DFT results

triclinic AlBaGe5O2N7 (space group P1, #1) by r2SCAN → bulk modulus 113 GPa
spinel Cr2CdS4 (space group Fd-3m, #227), double counting: fixed, bands: pbesol, kelvin: 600 by PBEsol+DMFT at 600 K with a fixed double counting, paramagnetic → paramagnet's gap by DMFT 1.4 eV, paramagnet's largest lasting local moment along one axis by DMFT 3.15 μB, largest instantaneous local moment along one axis by DMFT 3.36 μB [measured: Cr2CdS4 (spinel, Fd-3m): optical gap = 1.6 eV (300 K, approximate)]
ZnSiAsP (space group Cc), light: 520, lifetime: 1, gap: HSE06, bands: semilocal by AMSET (on r2SCAN's bands) → mobility of electrons in the cell 527.8 cm²/(V s), mobility of holes in the cell 602.2 cm²/(V s)
RbSc2F7 (space group Cmmm) by r2SCAN+rVV10 → net moment 0.00 μB per atom
triclinic In2O5P (space group P-1, #2) by r2SCAN → electronic permittivity by r2SCAN 3.96
rhombohedral Mn2NiTl2O6 (space group R-3, #148) by r2SCAN+U → computed least direct gap 2.19 eV
hexagonal MoMgN2 (space group P6_3/mmc, #194) by the RPA on formation and cohesion (on r2SCAN's orbitals) → formation energy by the RPA -0.96 eV per atom, cohesive energy by the RPA 5.27 eV per atom
tetragonal ZnAg2SiSe4 (space group I-4, #82) by r2SCAN → volume 24.1 Å³ per atom
Ba2H3I (space group P-3m1) by HSE06 → computed band gap 3.15 eV
monoclinic TaKOCl4 (space group C2, #5) by r2SCAN → net moment 0.00 μB per atom
triclinic VTi15O24 (space group P1, #1), (011) surface by r2SCAN → surface energy 1.28 J/m²
orthorhombic GaCoGe (space group Pnma, #62), (010) surface, NSP calculation by r2SCAN → surface energy 1.15 J/m²